First-principles data

At the PBEsol on rescaled r²SCAN geometries level, a freestanding 1.16-nm-diameter nanowire oriented along the [110] direction of purple gold (AuAl2) (Fm-3m) (wire stoichiometry Al16Au9, 25 atoms in the 1D unit cell, temperature 300 K, axial current flow) (remark: not checked against measurements) shows a ballistic conductance (Fermi level shifted by -0.2 eV) of 9.21 G₀, a ballistic conductance (Fermi level shifted by -0.1 eV) of 8.88 G₀, a ballistic conductance (Fermi level shifted by +0.1 eV) of 8.96 G₀ and a ballistic conductance (Fermi level shifted by +0.2 eV) of 8.70 G₀.